First-principles data

When a carbon vacancy close to the interface between a SiO2 overlayer and 4H-SiC(11-20) (on the 4H-SiC side, 6.9 Å from interface 1, site with 4 Si nearest neighbors) is calculated with TASK (remark: one site in one model; the same calculation in HSE06 missed its lab check), the (+2/+1) charge transition level above the VBM of 4H-SiC is 1.31 eV, the (+1/0) charge transition level above the VBM of 4H-SiC is 1.35 eV and the (0/-2) charge transition level above the VBM of 4H-SiC is 2.48 eV.